- BaZnGe (P6_3/mmc, #194), biaxially strained by +1.6% in the (0001) plane: optB88-vdW D(E) averaged from about 0.2 eV below to about 0.2 eV above EF 0.226 states/eV per atom
- In4NSbPAs (Cm, #8): DFT-PBEsol (remark: without LO-TO splitting) maximum zone-center phonon frequency (no LO-TO splitting) 489 cm^-1
- Sr2GeI6 (R-3m, #166): rVV10 (remark: without LO-TO splitting) maximum zone-center phonon frequency (no LO-TO splitting) 166 cm^-1
- PtAgCu (I4mm): DFT-PBEsol D(E) averaged from about 0.2 eV below to about 0.2 eV above EF 0.396 states/eV per atom, modulus of rigidity (Hill average) 57.95 GPa, VRH Young's modulus 157.1 GPa, elastic tensor component C11 278.6 GPa, elastic tensor component C12 114.9 GPa, elastic tensor component C13 162.3 GPa
- PtSeS (P2/m, #10): r²SCAN+rVV10 mean atomic volume 20.7 Å³ per atom
- KAg2 (Imma, #74), in the KIn2 lattice: HISS D(E) averaged from about 0.2 eV below to about 0.2 eV above EF 0.332 states/eV per atom
- Rb2SiP2 (Ibam, #72): DFT (r2SCAN) electron band mass 0.62 m₀
- ZrGe4SiN8 (R3m, #160): DFT (r2SCAN) formation energy per atom -0.34 eV atom⁻¹
- Al2BN2P (Imm2, #44): DFT-PBEsol mean atomic volume 11.1 Å³ per atom
- N3SO2F (Cc, #9), P = 1 GPa: rVV10 lowest zone-center optical phonon frequency (negative if imaginary) 54.72 cm^-1
- LiAgAl2Te4 (I-4, #82): HSEsol (remark: without LO-TO splitting) maximum zone-center phonon frequency (no LO-TO splitting) 338 cm^-1
- rutile MoO2 (P42/mnm): DFT (r2SCAN) D(E) averaged from about 0.2 eV below to about 0.2 eV above EF 0.203 states/eV per atom, spin polarization near EF 100 %, largest atomic spin magnetic moment 1.364 μB
- OsGe (P2_13, #198), in the OsSi lattice: DFT-PBEsol calculated lowest direct bandgap 0.432 eV
- Cs2SnCd2Te4 (C2/m, #12), in the Rb2SnCd2Te4 lattice: DFT-PBEsol (remark: without LO-TO splitting) maximum zone-center phonon frequency (no LO-TO splitting) 164 cm^-1
- RuAl3 (Cmcm): DFT (LDA) calculated band gap Eg 0.00 eV
- Mg3TaPd4 (P4/mmm, #123): DFT (r2SCAN) D(E) averaged from about 0.2 eV below to about 0.2 eV above EF 0.425 states/eV per atom